Simulation summary

* ZrMoN₂ (P-3m1): PET-OMat-S (machine-learned potential) elastic stiffness c44 183.3 GPa, Poisson's ratio (Voigt–Reuss–Hill average) 0.261, vL (polycrystal) 7.552 km s⁻¹, aggregate shear-wave velocity VS 4.295 km s⁻¹, Debye temperature (elastic) 635.5 K
* Zn₂CdGa₂GeO₈ (Cm), -1.5% uniaxial strain along [010], other dimensions held: DFT-PBE (remark: doubtful) hole conductivity effective mass (directional harmonic mean) 2.238 m_0
* Ti₂SiGe (C2/m), -1% biaxial strain in the (001) plane: DFT-PBE mean atomic volume 15.5 Å³/atom
* CO₂ (Ima2), +2% biaxial strain in the (010) plane: DFT-PBEsol calculated energy gap 6.72 eV
* Sc₂InGaO₆ (R3), +3% uniaxial strain along [1-100]: AM05 electron effective mass 0.44 m_0
* GeTiO₄ (Cmmm), on the lattice of GeSiO4: DFT-PBEsol (remark: without LO-TO splitting) highest phonon wavenumber at q = 0 (without LO–TO splitting) 988 cm-1
* bcc Mo: DFT-PBEsol unit-cell parameter a 3.128 Å, density 10.41 g/cm3, average nearest-neighbour interatomic distance 2.709 Å; vs experiment: a = 3.147 Å (powder, 298 K, X-ray diffraction), density 10.2 g/cm³ (bc cubic, 293 K)
* Sn₂SbBr (P-6m2): PET-OMAD-S (machine-learned potential) elastic stiffness c44 15.98 GPa, Poisson's ratio (Voigt–Reuss–Hill average) 0.375, vL (polycrystal) 2.907 km s⁻¹, aggregate shear-wave velocity VS 1.302 km s⁻¹, Debye temperature (elastic) 139.4 K
* Pb₂Ni₂OF₆ (Fd-3m): PBE+U unit-cell parameter a 10.89 Å
* Ge₂SSe, two-dimensional structure, +4.8% biaxial strain in its plane: revPBE (remark: doubtful: it relaxed to a cell whose proportions differ from the given one's by over 8%) CBM depth below vacuum 3.37 eV
* Ru3Co (Cmmm): DFT (LDA) density 11.70 g/cm3, average nearest-neighbour interatomic distance 2.509 Å, unit-cell parameter a 2.681 Å, lattice parameter b 4.406 Å, lattice parameter c 8.704 Å, mean bond length between the Ru site and its 8 nearest neighbours 2.579 Å
* Al₄TeSe₂S (P3m1): PBE+D3 calculated energy gap 0.86 eV
* BiSbTe3 (Cm): PET-OMat-S+D3(BJ) (machine-learned potential) bulk modulus B 34 GPa
* Hf₂GeO₆ (Immm): TPSS calculated energy gap 0.87 eV
* NiAs-type NiBi (P63/mmc), +2% uniaxial strain along [0001]: DFT-PBEsol calculated energy gap 0.00 eV; vs experiment: unstrained NiBi (B8_1, P63/mmc): band gap 0 eV (a metal, no gap)
* Al₇Te₁₀ (R32), +0.5% biaxial strain in the (10-10) plane: GLLB-SC (remark: doubtful: the k-points may have missed a band edge, or a crossing of bands) calculated energy gap 2.80 eV